First-principles data

We ran PBE+D3(BJ) on a neutral tungsten-on-molybdenum antisite defect (W_Mo) (site 1 of 3) in tungsten molybdenum selenide (WMo3Se8) (Pmm2, orthorhombic) (24-atom cell) and found that its calculated widest gap in the density of states around EF is 0.761 eV and its calculated HOMO-LUMO gap is 0.761 eV.